Computed values

Crystal, Case, Functional, Remark, Result
Ge-Ge bond cleavage by F⁻ in the germanium cluster model GeH2F-GeH3 in water, "direct mechanism with no adduct intermediate, 3 additional explicit waters, etchant concentration 1 mol/L", r2SCAN-D4/SMD//B3LYP-D4, this method missed its lab check, "Gibbs free energy of association of the separated reactants into the reactant complex at 25 °C 35.9 kJ mol⁻¹; Gibbs energy of the first transition state relative to the separated reactants (Ge-F forms, Ge-O forms and Ge-Ge breaks, 25 °C) 122.9 kJ/mol; intermediate free energy referenced to the free reactants (bond broken, entering group bonded to the centre, 25 °C) 109.2 kJ mol⁻¹; G(TS2) − G(separated reactants) for H transfer at 25 °C 111.4 kJ mol⁻¹; relative free energy of the product complex (PC) at 25 °C, with the sum of the isolated reactants set to zero 11.7 kJ mol⁻¹"
oxidation of the Ge–Si bond in the SiGe cluster model GeH(SiH3)F-SiH3 by H2O2 in aqueous solution, "stepwise oxidation mechanism, 3 additional explicit waters, etchant concentration 1 mol/L", LC-ωPBE-D3(BJ)/SMD//B3LYP-D4, this method missed its lab check, "Gibbs free energy of association of the separated reactants into the reactant complex at 25 °C 24.8 kJ mol⁻¹; Gibbs free energy change from the isolated reactants to the first intermediate, in which the bond remains intact, at 25 °C 86.7 kJ mol⁻¹; G_rel of Int2 (bond cleaved without replacement, T = 25 °C, isolated reactants as zero) 94.6 kJ mol⁻¹; Gibbs energy of the third transition state relative to the separated reactants (Ge-O forms, O-O breaks and 2 H transfers, 25 °C) 127.0 kJ/mol; relative free energy of the product complex (PC) at 25 °C, with the sum of the isolated reactants set to zero -419.4 kJ mol⁻¹"
combined attack by HF(aq) and H3O⁺(aq) on the SiON model cluster Si(NHSiH3)2(OH)-OSiH3 with rupture of the Si–O bond, "with 3 extra water molecules treated explicitly, 1 mol L⁻¹ preassembled etchant, via an associative pathway", PBE0-D3(BJ)/SMD//B3LYP-D4, this method missed its lab check, "Gibbs free energy of association of the separated reactants into the reactant complex at 25 °C 12.2 kJ mol⁻¹; ΔG at 25 °C from the separated reactants to the first transition state (Si–F bond formation with hydrogen transfer) 35.9 kJ mol⁻¹; relative free energy ΔG of the adduct IM1 at 25 °C (separated reactants taken as zero) -12.7 kJ mol⁻¹; G(TS2) − G(separated reactants) for H transfer at 25 °C 1.3 kJ mol⁻¹; G_rel of intermediate 2 (adduct, 25 °C, reference: reactants at infinite separation) -25.0 kJ mol⁻¹; ΔG(TS3, Si–O formation) vs. separated reactants at 25 °C 2.8 kJ mol⁻¹"
aqueous cleavage of the Si-O bond of Si(OH)2-O in the ring Si(OH)2O(SiH2O)2 (a cluster model of strained SiO2) by F⁻, "plus 3 explicit H2O, etchant conc. 1 M, proceeding associatively", PBE0-D3(BJ)/SMD//B3LYP-D4, this method missed its lab check, "Gibbs free energy of association of the separated reactants into the reactant complex at 25 °C 10.5 kJ mol⁻¹; free energy of the Si–F bond-forming transition state TS1 relative to the isolated reactants at 25 °C 42.7 kJ mol⁻¹; G(adduct intermediate) − G(separated reactants) at 25 °C 22.8 kJ mol⁻¹; Gibbs energy of the Si–O cleavage transition state (TS2) at 25 °C measured from the reactants at infinite separation 46.2 kJ mol⁻¹; relative free energy of the product complex (PC) at 25 °C, with the sum of the isolated reactants set to zero 9.4 kJ mol⁻¹"
oxidation of the Si–H bond in the SiGe cluster model Si(GeH3)(SiH3)2–H by HO2⁻ in water, "stepwise oxidation mechanism, 3 additional explicit waters, etchant concentration 1 mol/L", ωB97M-V/SMD//B3LYP-D4, this method missed its lab check, "Gibbs free energy of association of the separated reactants into the reactant complex at 25 °C 27.7 kJ mol⁻¹; free energy of the Si–O bond-forming transition state TS1 relative to the isolated reactants at 25 °C 34.1 kJ mol⁻¹; G(adduct intermediate) − G(separated reactants) at 25 °C 16.6 kJ mol⁻¹; relative free energy of the product complex (PC) at 25 °C, with the sum of the isolated reactants set to zero -407.4 kJ mol⁻¹"
aqueous-phase attack of the HF2⁻ ion that cleaves the Si–N bond of Si(NHSiH3)2(OH)-NHSiH3 (a cluster representing silicon nitride), "plus 3 explicit H2O, etchant conc. 1 M, proceeding associatively", LC-ωPBE-D3(BJ)/SMD//B3LYP-D4, this method missed its lab check, "Gibbs free energy of association of the separated reactants into the reactant complex at 25 °C 24.7 kJ mol⁻¹; free energy of the Si–F bond-forming transition state TS1 relative to the isolated reactants at 25 °C 61.3 kJ mol⁻¹; relative free energy ΔG of the adduct IM1 at 25 °C (separated reactants taken as zero) 32.9 kJ mol⁻¹; Gibbs energy ΔG at 25 °C of transition state 2 (2 hydrogen transfers) referenced to infinitely separated reactants 47.6 kJ mol⁻¹; G_rel of intermediate 2 (adduct, 25 °C, reference: reactants at infinite separation) 3.2 kJ mol⁻¹; Gibbs free energy change from the isolated reactants to transition state 3 (silicon–nitrogen bond scission) at 25 °C 16.7 kJ mol⁻¹"
H3PO4-assisted hydrolysis of the Si–N bond in the silicon nitride cluster model Si(NH2)2F-N(SiH3)2 in aqueous solution, "plus 3 explicit H2O, etchant conc. 1 M, proceeding associatively", PBE0-D3(BJ)/SMD//B3LYP-D4, this method missed its lab check, "Gibbs free energy of association of the separated reactants into the reactant complex at 25 °C 19.0 kJ mol⁻¹; free energy of the Si–O bond-forming transition state TS1 relative to the isolated reactants at 25 °C 24.6 kJ mol⁻¹; relative free energy ΔG of the adduct IM1 at 25 °C (separated reactants taken as zero) 2.5 kJ mol⁻¹; G_rel of intermediate 2 (adduct, 25 °C, reference: reactants at infinite separation) -17.8 kJ mol⁻¹; Gibbs free energy of TS3 (H transfer) relative to the separated reactants at 25 °C -16.6 kJ mol⁻¹; Gibbs free energy change for forming the third intermediate (adduct) from the isolated reactants at 25 °C -43.6 kJ mol⁻¹"
aqueous-phase B–F bond cleavage in [B(OH)F2-F]⁻ by H2O with assistance from HF, "extra explicit H2O: 3, etchant: 1 mol/L, mechanism: dissociative", DLPNO-CCSD(T)/CBS//B3LYP-D4 plus ωB97M-V/SMD solvation, this method missed its lab check, "Gibbs free energy of association of the separated reactants into the reactant complex at 25 °C 23.2 kJ mol⁻¹; Gibbs energy of the first transition state relative to the separated reactants (B-F breaks and H transfer, 25 °C) 82.6 kJ/mol; relative Gibbs free energy of the intermediate at 25 °C (bond broken and not replaced, separated reactants = 0) 79.1 kJ mol⁻¹; relative free energy of the product complex (PC) at 25 °C, with the sum of the isolated reactants set to zero 47.0 kJ mol⁻¹"
"aqueous In(OH)2(H2O)-NHIn(OH)2(H2O) + HF2⁻ reaction (In–N cleavage, InN cluster model)", "3 additional explicit H₂O, etchant at 1 mol L⁻¹, path starting with binding of the new group at the metal center", PBE0-D3(BJ)/SMD//B3LYP-D4, "this method missed its lab check; includes the metal's uptake of water; the metal may hold too few waters; forms with a further bridge, which can be much lower, were left out", "Gibbs free energy of association of the separated reactants into the reactant complex at 25 °C -30.1 kJ mol⁻¹; free energy of the In–F bond-forming transition state TS1 relative to the isolated reactants at 25 °C -5.6 kJ mol⁻¹; G(first intermediate) − G(separated reactants) at 25 °C (intermediate with the bond intact and a new non-water group on the metal) -44.8 kJ mol⁻¹; G_rel(TS2) at 25 °C (In–F bond making, isolated reactants = 0) -3.2 kJ mol⁻¹; Gibbs free energy of the second intermediate (bond intact, new non-water ligand on the metal) relative to the separated reactants at 25 °C -53.4 kJ mol⁻¹; Gibbs free energy change from the isolated reactants to transition state 3 (indium–nitrogen bond scission) at 25 °C 17.2 kJ mol⁻¹"
the aqueous cleavage of the Si-O bond of Si(OH)3-OTi(OH)3 (a cluster model of a silicate of Ti) by H3PO4, "3 further explicit waters, etchant at 1 mol/L, associative path", PBE0-D3(BJ)/SMD//B3LYP-D4, "this method missed its lab check; includes the metal's uptake of water; the metal may hold too few waters; forms with a further bridge, which can be much lower, were left out", "Gibbs free energy of association of the separated reactants into the reactant complex at 25 °C -0.7 kJ mol⁻¹; free energy of the Si–O bond-forming transition state TS1 relative to the isolated reactants at 25 °C 55.7 kJ mol⁻¹; relative free energy ΔG of the adduct IM1 at 25 °C (separated reactants taken as zero) 42.2 kJ mol⁻¹; G(TS2) − G(separated reactants) for H transfer at 25 °C 69.1 kJ mol⁻¹; G_rel of intermediate 2 (adduct, 25 °C, reference: reactants at infinite separation) 49.1 kJ mol⁻¹; ΔG(TS3, Si–O cleavage + H transfer) vs. separated reactants at 25 °C 64.3 kJ mol⁻¹"
hydrolysis of the Ge–Sn bond in the GeSn cluster model Ge(OH)3-SnH3 by H2O in aqueous solution, "+3 explicit H2O, pure H2O, associative", LC-ωPBE-D3(BJ)/SMD//B3LYP-D4, this method missed its lab check, "Gibbs free energy of association of the separated reactants into the reactant complex at 25 °C 16.3 kJ mol⁻¹; relative free energy ΔG of the adduct IM1 at 25 °C (separated reactants taken as zero) 96.2 kJ mol⁻¹; Gibbs energy of the Ge–Sn cleavage transition state (TS2) at 25 °C measured from the reactants at infinite separation 141.1 kJ mol⁻¹; Gibbs free energy of the second intermediate (bond cleaved, new group on the central atom) relative to the separated reactants at 25 °C 140.5 kJ mol⁻¹; Gibbs free energy of TS3 (H transfer) relative to the separated reactants at 25 °C 140.1 kJ mol⁻¹; relative free energy of the product complex (PC) at 25 °C, with the sum of the isolated reactants set to zero 29.7 kJ mol⁻¹"
aqueous cleavage of the Si-Si bond of Si(SiH3)(PH2)(OH)-SiH3 (a cluster model of silicon with phosphorus) by OH⁻, "plus 3 explicit H2O, etchant conc. 1 M, proceeding associatively", PBE0-D3(BJ)/SMD//B3LYP-D4, this method missed its lab check, "Gibbs free energy of association of the separated reactants into the reactant complex at 25 °C -19.7 kJ mol⁻¹; free energy of the Si–O bond-forming transition state TS1 relative to the isolated reactants at 25 °C 45.8 kJ mol⁻¹; relative free energy ΔG of the adduct IM1 at 25 °C (separated reactants taken as zero) 7.6 kJ mol⁻¹; free energy of the second transition state (Si–Si bond breaking) with respect to the isolated reactants at 25 °C 27.9 kJ mol⁻¹; Gibbs free energy of the second intermediate (bond cleaved, new group on the central atom) relative to the separated reactants at 25 °C 2.7 kJ mol⁻¹; Gibbs free energy of TS3 (H transfer) relative to the separated reactants at 25 °C 4.5 kJ mol⁻¹"
aqueous cleavage of the Si-F bond of Si(OSiH3)3-F (a cluster model of fluorinated SiO2) by water (helped by NH4⁺), "plus 3 explicit H2O, etchant conc. 1 M, proceeding associatively", LC-ωPBE-D3(BJ)/SMD//B3LYP-D4, this method missed its lab check, "Gibbs free energy of association of the separated reactants into the reactant complex at 25 °C 35.6 kJ mol⁻¹; free energy of the Si–O bond-forming transition state TS1 relative to the isolated reactants at 25 °C 57.6 kJ mol⁻¹; relative free energy ΔG of the adduct IM1 at 25 °C (separated reactants taken as zero) 44.6 kJ mol⁻¹; G_rel of intermediate 2 (adduct, 25 °C, reference: reactants at infinite separation) 64.4 kJ mol⁻¹; Gibbs free energy change from the isolated reactants to transition state 3 (silicon–fluorine bond scission) at 25 °C 80.0 kJ mol⁻¹; relative free energy of the product complex (PC) at 25 °C, with the sum of the isolated reactants set to zero 39.3 kJ mol⁻¹"
reaction of H2O2 with NbO(OH)2–ONbO(OH)2 (model compound for Nb2O5) in water that cleaves the Nb–O linkage but not the reagent's O–O bond, "3 additional explicit H₂O, etchant at 1 mol L⁻¹, path starting with binding of the new group at the metal center", ωB97M-V/C-PCM//B3LYP-D4, "this method missed its lab check; includes the metal's uptake of water; the metal may hold too few waters; forms with a further bridge, which can be much lower, were left out", "Gibbs free energy of association of the separated reactants into the reactant complex at 25 °C 2.3 kJ mol⁻¹; G(first intermediate) − G(separated reactants) at 25 °C (intermediate with the bond intact and a new non-water group on the metal) -33.8 kJ mol⁻¹; G(TS2) − G(separated reactants) for H transfer at 25 °C -28.7 kJ mol⁻¹; Gibbs free energy of the second intermediate (bond intact, new non-water ligand on the metal) relative to the separated reactants at 25 °C -25.4 kJ mol⁻¹; G(INT3) − G(separated reactants) at 25 °C with the bond intact and a new non-water group bound to the metal -36.0 kJ mol⁻¹; relative free energy of the product complex (PC) at 25 °C, with the sum of the isolated reactants set to zero -31.7 kJ mol⁻¹"
aqueous-phase H3PO4 attack that cleaves the Al–O bond of the Al-silicate model cluster Al(OH)2(H2O)-OSi(OH)3, "3 additional explicit H₂O, etchant at 1 mol L⁻¹, path starting with binding of the new group at the metal center", LC-ωPBE-D3(BJ)/SMD//B3LYP-D4, "this method missed its lab check; includes the metal's uptake of water; the metal may hold too few waters; forms with a further bridge, which can be much lower, were left out", "Gibbs free energy of association of the separated reactants into the reactant complex at 25 °C -13.4 kJ mol⁻¹; free energy of the Al–O bond-forming transition state TS1 relative to the isolated reactants at 25 °C 5.7 kJ mol⁻¹; G(first intermediate) − G(separated reactants) at 25 °C (intermediate with the bond intact and a new non-water group on the metal) -3.7 kJ mol⁻¹; Gibbs energy ΔG at 25 °C of transition state 2 (2 hydrogen transfers) referenced to infinitely separated reactants -2.4 kJ mol⁻¹; Gibbs free energy of the second intermediate (bond intact, new non-water ligand on the metal) relative to the separated reactants at 25 °C -40.4 kJ mol⁻¹; free energy of the third transition state (2 hydrogen transfers) relative to the isolated reactants at 25 °C -4.6 kJ mol⁻¹"
oxidation of the Ge–Si bond in the SiGe cluster model GeH(OH)2-SiH3 by H2O2 in aqueous solution, "stepwise oxidation mechanism, 3 additional explicit waters, etchant concentration 1 mol/L", r2SCAN-D4/SMD//B3LYP-D4, this method missed its lab check, "Gibbs free energy of association of the separated reactants into the reactant complex at 25 °C 11.6 kJ mol⁻¹; Gibbs free energy change from the isolated reactants to the first intermediate, in which the bond remains intact, at 25 °C 63.2 kJ mol⁻¹; G(TS2) − G(separated reactants) for Ge–Si bond breaking with H transfer at 25 °C 71.3 kJ mol⁻¹; G_rel of Int2 (bond cleaved without replacement, T = 25 °C, isolated reactants as zero) 31.1 kJ mol⁻¹; Gibbs energy of the third intermediate relative to the separated reactants (with the bond broken and nothing in its place, 25 °C) 41.3 kJ/mol; Gibbs energy of the fourth transition state relative to the separated reactants (Si-O breaks and 3 H transfers, 25 °C) 55.7 kJ/mol"
"cleavage by aqueous HF of the Si–N bond of Si(OH)2-NH in cyclic Si(OH)2NH(SiH2NH)3, a cluster model for silicon nitride", "plus 3 explicit H2O, etchant conc. 1 M, proceeding associatively", ωB97M-V/C-PCM//B3LYP-D4, this method missed its lab check, "Gibbs free energy of association of the separated reactants into the reactant complex at 25 °C 30.2 kJ mol⁻¹; free energy of the Si–F bond-forming transition state TS1 relative to the isolated reactants at 25 °C 52.2 kJ mol⁻¹; relative free energy ΔG of the adduct IM1 at 25 °C (separated reactants taken as zero) 4.9 kJ mol⁻¹; G_rel of intermediate 2 (adduct, 25 °C, reference: reactants at infinite separation) 5.5 kJ mol⁻¹; Gibbs energy of the Si–N cleavage transition state (TS2) at 25 °C measured from the reactants at infinite separation 11.5 kJ mol⁻¹; relative free energy of the product complex (PC) at 25 °C, with the sum of the isolated reactants set to zero -30.3 kJ mol⁻¹"
"the aqueous cleavage of the Si-O bond of Si(OH)-O at a corner of the cube Si8O12, whose other corners bear H (a cluster model of SiO2) by water", "3 further explicit waters, in pure water, associative path", ωB97M-V/SMD//B3LYP-D4, this method missed its lab check, "Gibbs free energy of association of the separated reactants into the reactant complex at 25 °C 12.9 kJ mol⁻¹; free energy of the Si–O bond-forming transition state TS1 relative to the isolated reactants at 25 °C 57.6 kJ mol⁻¹; G(adduct intermediate) − G(separated reactants) at 25 °C 56.6 kJ mol⁻¹; Gibbs free energy of TS2 (Si–O bond cleavage with 4 H transfers) relative to the separated reactants at 25 °C 97.9 kJ mol⁻¹; relative free energy of the product complex (PC) at 25 °C, with the sum of the isolated reactants set to zero 18.3 kJ mol⁻¹"
the aqueous cleavage of the Si-O bond of Si(OSiH3)F2-OSiH3 (a cluster model of SiO2) by HF, "1 further explicit water, etchant at 1 mol/L, associative path", ωB97M-V/C-PCM//B3LYP-D4, this method missed its lab check, "Gibbs free energy of association of the separated reactants into the reactant complex at 25 °C 28.1 kJ mol⁻¹; relative free energy ΔG of the adduct IM1 at 25 °C (separated reactants taken as zero) 63.9 kJ mol⁻¹; G(TS2) − G(separated reactants) for H transfer at 25 °C 56.1 kJ mol⁻¹; G_rel of intermediate 2 (adduct, 25 °C, reference: reactants at infinite separation) 35.8 kJ mol⁻¹; Gibbs free energy change from the isolated reactants to transition state 3 (silicon–oxygen bond scission) at 25 °C 39.6 kJ mol⁻¹; relative free energy of the product complex (PC) at 25 °C, with the sum of the isolated reactants set to zero 30.8 kJ mol⁻¹"
water-induced splitting of the Si–N linkage of Si(NH2)2F-NHSiH3 (a molecular model of silicon nitride) in aqueous media, "+4 explicit H2O, pure H2O, associative", r2SCAN-D4/SMD//B3LYP-D4, this method missed its lab check, "Gibbs free energy of association of the separated reactants into the reactant complex at 25 °C 12.2 kJ mol⁻¹; free energy of the Si–O bond-forming transition state TS1 relative to the isolated reactants at 25 °C 34.8 kJ mol⁻¹; relative free energy ΔG of the adduct IM1 at 25 °C (separated reactants taken as zero) 23.1 kJ mol⁻¹; G_rel of intermediate 2 (adduct, 25 °C, reference: reactants at infinite separation) 39.0 kJ mol⁻¹; Gibbs free energy change for forming the third intermediate (adduct) from the isolated reactants at 25 °C -29.6 kJ mol⁻¹; TS4 Gibbs energy ΔG referenced to the separate reactants at 25 °C (transfer of hydrogen) 15.3 kJ mol⁻¹"
Si–C bond cleavage by aqueous HF2⁻ in the low-k organosilicate cluster model Si(OH)3-CH3, "plus 3 explicit H2O, etchant conc. 1 M, proceeding associatively", ωB97M-V/C-PCM//B3LYP-D4, this method missed its lab check, "Gibbs free energy of association of the separated reactants into the reactant complex at 25 °C 8.5 kJ mol⁻¹; free energy of the Si–F bond-forming transition state TS1 relative to the isolated reactants at 25 °C 65.6 kJ mol⁻¹; G(adduct intermediate) − G(separated reactants) at 25 °C 43.6 kJ mol⁻¹; Gibbs free energy of TS2 (Si–C bond cleavage with H transfer) relative to the separated reactants at 25 °C 158.1 kJ mol⁻¹; relative free energy of the product complex (PC) at 25 °C, with the sum of the isolated reactants set to zero -96.6 kJ mol⁻¹"
the aqueous cleavage of the Si-N bond of Si(OSiH3)(NH2)2-NHSiH3 (a cluster model of silicon oxynitride) by acid hydrolysis with H3O⁺, "3 further explicit waters, etchant at 1 mol/L, associative path", r2SCAN-D4/SMD//B3LYP-D4, this method missed its lab check, "Gibbs free energy of association of the separated reactants into the reactant complex at 25 °C -10.6 kJ mol⁻¹; free energy of the Si–O bond-forming transition state TS1 relative to the isolated reactants at 25 °C 7.8 kJ mol⁻¹; relative free energy ΔG of the adduct IM1 at 25 °C (separated reactants taken as zero) -16.8 kJ mol⁻¹; G_rel of intermediate 2 (adduct, 25 °C, reference: reactants at infinite separation) -14.9 kJ mol⁻¹; Gibbs free energy change for forming the third intermediate (adduct) from the isolated reactants at 25 °C -61.9 kJ mol⁻¹; Gibbs energy of the Si–O bond-forming transition state TS4 referenced to infinitely separated reactants at 25 °C -24.5 kJ mol⁻¹"
Si-Si scission by HF(aq) (Si model cluster: Si(SiH3)2(OH)-SiH3), "plus 3 explicit H2O, etchant conc. 1 M, proceeding associatively", ωB97M-V/C-PCM//B3LYP-D4, this method missed its lab check, "Gibbs free energy of association of the separated reactants into the reactant complex at 25 °C 20.5 kJ mol⁻¹; free energy of TS1 with respect to the isolated reactants at 25 °C (Si–F formation with 2 H transfers) 76.6 kJ mol⁻¹; G(adduct intermediate) − G(separated reactants) at 25 °C 74.7 kJ mol⁻¹; Gibbs free energy change from the separate reactants to transition state 2 (Si–Si bond rupture with 2 H transfers) at 25 °C 105.5 kJ mol⁻¹; relative free energy of the product complex (PC) at 25 °C, with the sum of the isolated reactants set to zero -84.0 kJ mol⁻¹"
aqueous cleavage of the Ti-N bond of Ti(OH)3-NHTi(OH)3 (a cluster model of the oxidised surface of a nitride of Ti) by HF2⁻ with NH4⁺, "with 3 extra waters treated explicitly, 1 mol L⁻¹ preassembled etchant, metal first coordinates the incoming group", r2SCAN-D4/SMD//B3LYP-D4, "this method missed its lab check; includes the metal's uptake of water; the metal may hold too few waters; forms with a further bridge, which can be much lower, were left out", "Gibbs free energy of association of the separated reactants into the reactant complex at 25 °C -15.0 kJ mol⁻¹; ΔG at 25 °C from the separated reactants to the first transition state (Ti–F bond formation with hydrogen transfer) 5.5 kJ mol⁻¹; G(first intermediate) − G(separated reactants) at 25 °C (intermediate with the bond intact and a new non-water group on the metal) -67.3 kJ mol⁻¹; G_rel(TS2) at 25 °C (Ti–F bond making, isolated reactants = 0) -44.0 kJ mol⁻¹; Gibbs free energy of the second intermediate (bond intact, new non-water ligand on the metal) relative to the separated reactants at 25 °C -84.6 kJ mol⁻¹; Gibbs free energy change from the isolated reactants to transition state 3 (titanium–nitrogen bond scission) at 25 °C -63.7 kJ mol⁻¹"
the aqueous cleavage of the Si-Si bond of SiH3-SiH3 (a cluster model of silicon) by water, "3 further explicit waters, in pure water, direct path with no adduct", r2SCAN-D4/SMD//B3LYP-D4, this method missed its lab check, "Gibbs free energy of association of the separated reactants into the reactant complex at 25 °C 17.8 kJ mol⁻¹; Gibbs energy of the first transition state relative to the separated reactants (Si-O forms, Si-Si breaks and 2 H transfers, 25 °C) 124.6 kJ/mol; intermediate free energy referenced to the free reactants (bond broken, entering group bonded to the centre, 25 °C) 99.7 kJ mol⁻¹; relative free energy of the product complex (PC) at 25 °C, with the sum of the isolated reactants set to zero -50.1 kJ mol⁻¹"
"aqueous cleavage of the Si-N bond of SiH-NH at a corner of the cage Si4(NH)6, whose other corners bear H (a cluster model of silicon nitride) by acid hydrolysis with H3O⁺", "plus 3 explicit H2O, etchant conc. 1 M, proceeding associatively", PBE0-D3(BJ)/SMD//B3LYP-D4, this method missed its lab check, "Gibbs free energy of association of the separated reactants into the reactant complex at 25 °C -18.3 kJ mol⁻¹; relative free energy ΔG of the adduct IM1 at 25 °C (separated reactants taken as zero) -25.6 kJ mol⁻¹; G(TS2) − G(separated reactants) for Si–N bond breaking with H transfer at 25 °C -29.5 kJ mol⁻¹; relative free energy of the product complex (PC) at 25 °C, with the sum of the isolated reactants set to zero -121.1 kJ mol⁻¹"
hydrolysis of Si(OH)3–NHCH3 (a cluster mimicking SiCN) at the Si–N bond promoted by H3PO4(aq), "plus 3 explicit H2O, etchant conc. 1 M, proceeding associatively", ωB97M-V/C-PCM//B3LYP-D4, this method missed its lab check, "Gibbs free energy of association of the separated reactants into the reactant complex at 25 °C -13.4 kJ mol⁻¹; free energy of the Si–O bond-forming transition state TS1 relative to the isolated reactants at 25 °C -1.9 kJ mol⁻¹; relative free energy ΔG of the adduct IM1 at 25 °C (separated reactants taken as zero) -11.4 kJ mol⁻¹; G_rel of intermediate 2 (adduct, 25 °C, reference: reactants at infinite separation) -15.5 kJ mol⁻¹; Gibbs free energy change from the isolated reactants to transition state 3 (silicon–nitrogen bond scission) at 25 °C -1.0 kJ mol⁻¹; relative free energy of the product complex (PC) at 25 °C, with the sum of the isolated reactants set to zero -83.2 kJ mol⁻¹"
Si–N scission reaction between F⁻ and a water-solvated silicon nitride cluster (Si(NH2)(OH)2-NH2), "plus 3 explicit H2O, etchant conc. 1 M, proceeding associatively", DLPNO-CCSD(T)/CBS//B3LYP-D4 plus ωB97M-V/SMD solvation, this method missed its lab check, "Gibbs free energy of association of the separated reactants into the reactant complex at 25 °C 24.8 kJ mol⁻¹; free energy of the Si–F bond-forming transition state TS1 relative to the isolated reactants at 25 °C 63.8 kJ mol⁻¹; relative free energy ΔG of the adduct IM1 at 25 °C (separated reactants taken as zero) 35.7 kJ mol⁻¹; G(TS2) − G(separated reactants) for H transfer at 25 °C 50.8 kJ mol⁻¹; G_rel of intermediate 2 (adduct, 25 °C, reference: reactants at infinite separation) 34.5 kJ mol⁻¹; Gibbs free energy change for forming the third intermediate (adduct) from the isolated reactants at 25 °C 28.0 kJ mol⁻¹"
"aqueous GeH(GeH3)2-SiH3 + HF2⁻ reaction (Ge–Si cleavage, SiGe cluster model)", "direct mechanism with no adduct intermediate, 3 additional explicit waters, etchant concentration 1 mol/L", r2SCAN-D4/SMD//B3LYP-D4, this method missed its lab check, "Gibbs free energy of association of the separated reactants into the reactant complex at 25 °C 31.4 kJ mol⁻¹; intermediate free energy referenced to the free reactants (bond broken, entering group bonded to the centre, 25 °C) 180.7 kJ mol⁻¹; ΔG‡ of TS2 measured from the separated reactants at 25 °C (Ge–O formation with 2 H transfers) 172.0 kJ mol⁻¹; relative free energy of the product complex (PC) at 25 °C, with the sum of the isolated reactants set to zero 37.6 kJ mol⁻¹"
hydrolysis of Si(OSiH3)(OH)2–OSiH3 (a cluster mimicking SiO2) at the Si–O bond promoted by H2SO4(aq), "with 3 extra water molecules treated explicitly, 1 mol L⁻¹ preassembled etchant, via an associative pathway", LC-ωPBE-D3(BJ)/SMD//B3LYP-D4, this method missed its lab check, "Gibbs free energy of association of the separated reactants into the reactant complex at 25 °C 20.1 kJ mol⁻¹; free energy of the Si–O bond-forming transition state TS1 relative to the isolated reactants at 25 °C 70.6 kJ mol⁻¹; relative free energy ΔG of the adduct IM1 at 25 °C (separated reactants taken as zero) 63.7 kJ mol⁻¹; Gibbs energy ΔG at 25 °C of transition state 2 (2 hydrogen transfers) referenced to infinitely separated reactants 69.0 kJ mol⁻¹; G_rel of intermediate 2 (adduct, 25 °C, reference: reactants at infinite separation) 69.0 kJ mol⁻¹; ΔG(TS3, Si–O cleavage + H transfer) vs. separated reactants at 25 °C 72.4 kJ mol⁻¹"
Si–O bond cleavage in Si(OSiH3)F2-OSiH3 (a cluster model of SiO2) by HF together with H3O⁺ in aqueous solution, "with 3 extra water molecules treated explicitly, 1 mol L⁻¹ preassembled etchant, via an associative pathway", PBE0-D3(BJ)/SMD//B3LYP-D4, this method missed its lab check, "Gibbs free energy of association of the separated reactants into the reactant complex at 25 °C 35.4 kJ mol⁻¹; ΔG at 25 °C from the separated reactants to the first transition state (Si–F bond formation with hydrogen transfer) 55.6 kJ mol⁻¹; relative free energy ΔG of the adduct IM1 at 25 °C (separated reactants taken as zero) 48.6 kJ mol⁻¹; G(TS2) − G(separated reactants) for H transfer at 25 °C 48.2 kJ mol⁻¹; G_rel of intermediate 2 (adduct, 25 °C, reference: reactants at infinite separation) 48.8 kJ mol⁻¹; Gibbs free energy change from the isolated reactants to transition state 3 (silicon–oxygen bond scission) at 25 °C 54.1 kJ mol⁻¹"
the aqueous cleavage of the Si-N bond of Si(NHSiH3)2F-NHSiH3 (a cluster model of silicon nitride) by H2F3⁻, "3 further explicit waters, etchant at 1 mol/L, associative path", LC-ωPBE-D3(BJ)/SMD//B3LYP-D4, this method missed its lab check, "Gibbs free energy of association of the separated reactants into the reactant complex at 25 °C 31.0 kJ mol⁻¹; ΔG at 25 °C from the separated reactants to the first transition state (Si–F bond formation with hydrogen transfer) 51.3 kJ mol⁻¹; relative free energy ΔG of the adduct IM1 at 25 °C (separated reactants taken as zero) 21.3 kJ mol⁻¹; Gibbs energy ΔG at 25 °C of transition state 2 (4 hydrogen transfers) referenced to infinitely separated reactants 26.0 kJ mol⁻¹; G_rel of intermediate 2 (adduct, 25 °C, reference: reactants at infinite separation) 1.7 kJ mol⁻¹; Gibbs free energy change for forming the third intermediate (adduct) from the isolated reactants at 25 °C -2.4 kJ mol⁻¹"